Calculated properties

[r²SCAN+rVV10] Sb2Te2S (No. 166): net magnetic moment = 0.00 μB per atom
[r2SCAN] K2SnSi3O9·H2O (No. 14), (001) surface plane: surface energy = 0.72 J/m²
[r²SCAN+rVV10] ScSbTe3 (C2/c), temperature: 300: lattice thermal conductivity along c at 300 K by the Boltzmann equation in r2SCAN = 1.50 W/(m K)
[r²SCAN+rVV10] Sr2PaP3 (No. 15): bulk modulus = 68 GPa
[r²SCAN+rVV10] NaCuMo2N4 (No. 166) (remark: the magnetic order is undecided): net magnetic moment = 0.04 μB per atom
[HSE06] ZnBeTe2 (No. 160): computed band gap = 2.61 eV
[r²SCAN+rVV10] CsNaY2In(O2)F9 (No. 38): net magnetic moment = 0.00 μB per atom
[r2SCAN] Li3AgAu2Te3 (C2/m): formation energy = -0.56 eV per atom
[r²SCAN+rVV10] YBiTe (No. 129), (001) surface plane: surface energy = 0.59 J/m²
[r2SCAN] In2Ga4O9 (P-3c1): net magnetic moment = 0.00 μB per atom
[r2SCAN] TlIn2S4 (No. 227): net magnetic moment = 0.00 μB per atom
[r2SCAN] Ba2Ti2Fe2As4O (No. 139): formation energy = -1.30 eV per atom